Calculated properties

Mo(110)-(2×1) with 0.5 ML of O in threefold hollow sites, surface Mo atom (bonded to 2 O and 10 Mo, and to F of the adsorbate; 1.1 Å below the adsorbate-free surface's top heavy atom) beside reacted ClF3 (split into Cl (on Mo) and 3 × F (on Mo)), surface coverage 0.89 nm⁻² | RPBE ΔSCF on r2SCAN+rVV10 geometries (remark: its lab check passed, but had no case like this; other products may be lower) | core-level Mo 3d5/2 binding energy (from the Fermi level, calibrated to one measured line) 228.38 eV | core-level Mo 3d5/2 binding-energy shift (relative to the substrate's own line) 0.48 eV